amorphous oxide with a metal composition of In:Ga:Zn = 1:3:6, Zn atom (bonded to 4 O; 2.47 Å from the defect) at interstitial H (charge +1; as a hydroxyl; nearest metals Zn at 2.5 Å, Zn at 2.5 Å, Zn at 2.6 Å, Ga at 3.1 Å and In at 3.6 Å)
functional: r²SCAN
remark: not checked against measurements; a learned potential made the glass; includes a lasting rearrangement of the glass; without the cell's charged background, about 0.2 eV higher per unit of positive charge; with the core hole its sign may differ
Zn 1s binding energy shift in the initial-state approximation, relative to the Zn mean in the pristine film: 0.68 eV
initial-state ΔBE(Zn 1s) vs. the same atom without the defect: 0.42 eV

InGaZnO<sub>4</sub> (amorphous, quench rate = 3 K/ps), Zn atom (bonded to 4 O; to 5 O without the defect; 3.64 Å from the defect) at interstitial H (charge -1; as H on metal; nearest metals Ga at 1.8 Å, In at 1.9 Å, Ga at 2.6 Å, In at 2.8 Å and Zn at 3.5 Å)
functional: r²SCAN
remark: not checked against measurements; a learned potential made the glass; usually not the lowest form at this charge; includes a lasting rearrangement of the glass; without the cell's charged background, about 0.2 eV higher per unit of positive charge; with the core hole its sign may differ
Zn 1s binding energy shift in the initial-state approximation, relative to the Zn mean in the pristine film: -0.03 eV
initial-state ΔBE(Zn 1s) vs. the same atom without the defect: -0.20 eV

non-crystalline Ga-Zn oxide of metal composition Ga:Zn = 1:5, Zn atom (bonded to 4 O; 3.51 Å from the defect) at an O vacancy holding one H (charge -1; as H on metal; the missing O was bonded to 1 Ga and 3 Zn; nearest metals Ga at 1.7 Å, Zn at 1.8 Å, Zn at 2.3 Å, Zn at 2.6 Å and Zn at 3.1 Å)
functional: r²SCAN
remark: not checked against measurements; a learned potential made the glass; it may ionize in a larger cell; metals trap two of the electrons, and in HSE06 such forms are almost never as stable as charge +1; without the cell's charged background, about 0.2 eV higher per unit of positive charge; with the core hole its sign may differ
Zn 1s binding energy shift in the initial-state approximation, relative to the Zn mean in the pristine film: -0.23 eV
initial-state ΔBE(Zn 1s) vs. the same atom without the defect: -0.26 eV

amorphous In-Zn oxide (In:Zn = 1:3), Zn atom (bonded to 4 O; 3.99 Å from the defect) at an O vacancy holding one H (charge -1; as H on metal; the missing O was bonded to 1 In and 3 Zn; nearest metals In at 1.5 Å, Zn at 1.8 Å, Zn at 1.9 Å, Zn at 2.2 Å and In at 3.3 Å)
functional: r²SCAN
remark: not checked against measurements; a learned potential made the glass; it may ionize in a larger cell; metals trap two of the electrons, and in HSE06 such forms are almost never as stable as charge +1; without the cell's charged background, about 0.2 eV higher per unit of positive charge; with the core hole its sign may differ
Zn 1s binding energy shift in the initial-state approximation, relative to the Zn mean in the pristine film: 0.05 eV
initial-state ΔBE(Zn 1s) vs. the same atom without the defect: -0.12 eV